Calculations on Eu1 Ge1 Pd1 in P2<sub>1</sub>/c, #14 with DFT (r2SCAN) yield a maximum atomic magnetic moment μ<sub>max</sub> of 6.77 Bohr magnetons, a magnetization of 1.23 T, a magnitude of the spin polarization at the Fermi level of 50 % and an E(lowest non-FM order) − E(FM) of 2 meV per magnetic atom.
Calculations on LiTlCuFeSe3 in Pma2 with DFT (r2SCAN) yield a maximum atomic magnetic moment μ<sub>max</sub> of 3.29 Bohr magnetons, a magnetization of 0.00 T and an E(lowest non-FM order) − E(FM) of -405 meV per magnetic atom.
With r2SCAN+rVV10, we obtain for mattagamite (cobalt ditelluride) a maximum atomic magnetic moment μ<sub>max</sub> of 1.15 Bohr magnetons, a magnetization of 0.18 T, a magnitude of the spin polarization at the Fermi level of 100 % and an E(lowest non-FM order) − E(FM) of 87 meV per magnetic atom.
Calculations on F6 Na1 Rb2 V1 in Fm-3m, #225 with r2SCAN+U (remark: the magnetic order is undecided) yield a maximum atomic magnetic moment μ<sub>max</sub> of 1.54 Bohr magnetons, a magnetization of 0.15 T and an E(lowest non-FM order) − E(FM) of 0.0 meV per magnetic atom.
Calculations on As6 Ba5 La3 in R3, #146 with DFT (r2SCAN) yield a maximum atomic magnetic moment μ<sub>max</sub> of 0.05 Bohr magnetons, a magnetization of 0.01 T, a magnitude of the spin polarization at the Fermi level of 21 % and an E(lowest non-FM order) − E(FM) of 1 meV per magnetic atom.
Calculations on Cd1 Mn3 O4 in I-42m, #121 with r2SCAN+U yield a maximum atomic magnetic moment μ<sub>max</sub> of 4.01 Bohr magnetons, a magnetization of 0.00 T and an E(lowest non-FM order) − E(FM) of -102 meV per magnetic atom.
Calculations on Ba2 Cr1 O6 Ru1 in R-3m, #166 with DFT (r2SCAN) yield a maximum atomic magnetic moment μ<sub>max</sub> of 2.06 Bohr magnetons, a magnetization of 0.00 T and an E(lowest non-FM order) − E(FM) of -286 meV per magnetic atom.
With DFT (r2SCAN), we obtain for Mn3 Rh1 in C222<sub>1</sub>, #20 a maximum atomic magnetic moment μ<sub>max</sub> of 3.71 Bohr magnetons, a magnetization of 0.00 T, a magnitude of the spin polarization at the Fermi level of 0.0 % and an E(lowest non-FM order) − E(FM) of -275 meV per magnetic atom. In experiments on Mn3 Rh1 (cubic, Pm-3m), the ordered moment is 3.5 μB (for Mn, 4.2 K).
Calculations on As2 Be1 Mn2 in P4<sub>2</sub>/nmc, #137 with r2SCAN+rVV10 yield a maximum atomic magnetic moment μ<sub>max</sub> of 3.84 Bohr magnetons, a magnetization of 0.00 T and an E(lowest non-FM order) − E(FM) of -436 meV per magnetic atom.
With DFT (r2SCAN), we obtain for Ge1 Mn3 in Pm-3n, #223 (remark: the magnetic order is undecided) a maximum atomic magnetic moment μ<sub>max</sub> of 3.28 Bohr magnetons, a magnetization of 0.00 T, a magnitude of the spin polarization at the Fermi level of 0.0 % and an E(lowest non-FM order) − E(FM) of -87 meV per magnetic atom. Experiment gives Ge1 Mn3 (D0_22, I4/mmm) a saturation magnetisation of 0.09 T (298 K). Experiment gives Ge1 Mn3 (hexagonal, P63/mmc) an ordered moment of 2 μB (for Mn, neutron diffraction).
With r2SCAN+rVV10, we obtain for LiMnSb in P4222 a maximum atomic magnetic moment μ<sub>max</sub> of 4.27 Bohr magnetons, a magnetization of 0.00 T and an E(lowest non-FM order) − E(FM) of -253 meV per magnetic atom.
With DFT-PBE, we obtain for KVF3 in P63/mmc a maximum atomic magnetic moment μ<sub>max</sub> of 1.97 Bohr magnetons, a magnetization of 0.00 T and an E(lowest non-FM order) − E(FM) of -235 meV per magnetic atom.
With DFT (r2SCAN), we obtain for Eu1 Ni2 Pt3 in P6/mmm, #191 a maximum atomic magnetic moment μ<sub>max</sub> of 6.69 Bohr magnetons, a magnetization of 0.59 T and a magnitude of the spin polarization at the Fermi level of 53 %.
Calculations on Cu1 F8 Fe2 Li1 in P-1, #2 with r2SCAN+U yield a maximum atomic magnetic moment μ<sub>max</sub> of 4.05 Bohr magnetons, a magnetization of 0.00 T and an E(lowest non-FM order) − E(FM) of -21 meV per magnetic atom.
Calculations on F2 O1 Tc1 in Cc, #9 with DFT (r2SCAN) yield a maximum atomic magnetic moment μ<sub>max</sub> of 1.20 Bohr magnetons, a magnetization of 0.00 T and an E(lowest non-FM order) − E(FM) of -340 meV per magnetic atom.
Calculations on UMnCN in Pnma with r2SCAN+rVV10 yield a maximum atomic magnetic moment μ<sub>max</sub> of 2.40 Bohr magnetons, a magnetization of 0.00 T, a magnitude of the spin polarization at the Fermi level of 0.0 % and an E(lowest non-FM order) − E(FM) of -12 meV per magnetic atom.
Calculations on Mn3 O8 Sm2 in C2/m, #12 with r2SCAN+U (remark: 4f moments left out; the magnetic order is undecided) yield a maximum atomic magnetic moment μ<sub>max</sub> of 4.19 Bohr magnetons, a magnetization of 0.78 T and an E(lowest non-FM order) − E(FM) of 0.0 meV per magnetic atom.
With DFT (r2SCAN), we obtain for F6 Mn1 V1 in P2<sub>1</sub>/c, #14 a maximum atomic magnetic moment μ<sub>max</sub> of 3.59 Bohr magnetons, a magnetization of 0.68 T, a magnitude of the spin polarization at the Fermi level of 100 % and an E(lowest non-FM order) − E(FM) of 6 meV per magnetic atom.
Calculations on As4 Mg1 Mn5 in Cm, #8 with DFT (r2SCAN) yield a maximum atomic magnetic moment μ<sub>max</sub> of 4.12 Bohr magnetons, a magnetization of 0.00 T and an E(lowest non-FM order) − E(FM) of -370 meV per magnetic atom.
With r2SCAN+U, we obtain for Ca2 Mn2 O7 Sc1 in P1, #1 (remark: the magnetic order is undecided) a maximum atomic magnetic moment μ<sub>max</sub> of 3.32 Bohr magnetons, a magnetization of 0.62 T and an E(lowest non-FM order) − E(FM) of 1 meV per magnetic atom.
With DFT (r2SCAN), we obtain for Ba2 S6 Ti1 V1 in P-3m1, #164 a maximum atomic magnetic moment μ<sub>max</sub> of 0.65 Bohr magnetons and a magnetization of 0.00 T.
With r2SCAN+U, we obtain for Cl4 Fe1 Mn1 in P-42<sub>1</sub>m, #113 a maximum atomic magnetic moment μ<sub>max</sub> of 4.49 Bohr magnetons, a magnetization of 0.00 T and an E(lowest non-FM order) − E(FM) of -31 meV per magnetic atom.
Calculations on Cr1 I3 Rb1 in Pnma, #62 with DFT (r2SCAN) yield a maximum atomic magnetic moment μ<sub>max</sub> of 3.83 Bohr magnetons, a magnetization of 0.25 T, a magnitude of the spin polarization at the Fermi level of 100 % and an E(lowest non-FM order) − E(FM) of 81 meV per magnetic atom.
With DFT (r2SCAN), we obtain for Au1 Eu1 Si1 in P-6m2, #187 a maximum atomic magnetic moment μ<sub>max</sub> of 6.76 Bohr magnetons, a magnetization of 0.00 T, a magnitude of the spin polarization at the Fermi level of 0.0 % and an E(lowest non-FM order) − E(FM) of -2 meV per magnetic atom.